Computed values

Calculations on a Zn atom (neighbours O at 1.92, 1.99, 1.99 and 2.11 Å; H at 1.88 Å; nearest metal Zn at 2.78 Å; 1.88 Å from the defect) at interstitial H (charge 0; as H on metal; nearest metals Zn at 1.8 Å, Zn at 1.9 Å, In at 2.5 Å, Ga at 2.8 Å and Zn at 3.4 Å) in melt-quenched amorphous InGaZnO$_4$ (quench rate 3 K/ps) with HSE06 on r2SCAN geometries (remark: a learned potential made the glass; the structure isn't a minimum in HSE06; the isotropic part lacks core polarization; this form is never the stable one in HSE06) yield a ⁶⁷Zn isotropic hyperfine parameter A$_{iso}$ of -41.2 MHz, a principal value of A(⁶⁷Zn) with the smallest magnitude of -29.4 MHz, a ⁶⁷Zn hyperfine tensor eigenvalue of second-largest magnitude of -42.5 MHz and a ⁶⁷Zn hyperfine tensor eigenvalue of greatest magnitude of -51.7 MHz.

Calculations on a surface Ru atom (bonded to H and 9 Ru, and to N of the adsorbate; 0.1 Å above the adsorbate-free surface's top heavy atom) beside the adsorbed product of the step NH3 → NH2* + H* (NH3 dissociates at a bond to H) on clean Ru(0001) surface (areal coverage of 0.99 per square nanometer) with RPBE ΔSCF on r2SCAN+rVV10 geometries (remark: the product may have lower forms) yield a binding energy of the Ru 3d5/2 photoemission line (zero at the Fermi level, calibrated using one measured line) of 279.88 eV and a ΔBE(Ru 3d5/2) vs. the substrate peak of -0.11 eV.

With r2SCAN+rVV10, we obtain for monoclinic (P21/c) ZrO$_2$ with Y on 12.5% of cation sites and F on 6.25% of anion sites (cell and ions relaxed to zero stress, single Zr$_{28}$Y$_4$O$_{60}$F$_4$ SQS cell) a mean BEC of Y of 3.94 e, a mean BEC of Zr of 5.22 e, a mean BEC of O of -2.60 e and a mean BEC of F of -1.52 e.

With r2SCAN molecular dynamics, we obtain for one impact of a neutral 35 eV Ar atom on Si(100)-(2×1), with one Cl on each dimer atom (incident along the normal, aimed at a point 0.1 Å from the middle of the widest gap between the top atoms, on a line that passes 1.90 Å from Si 1.2 Å below the top and 0.15 Å from Si 2.5 Å below the top, slab at 0 K, at the moment of the greatest force on the projectile) (remark: the slab is thin for this impact; one trajectory, not a mean) a projectile depth coordinate measured from the host's highest atom (positive into the solid) of 1.20 angstrom.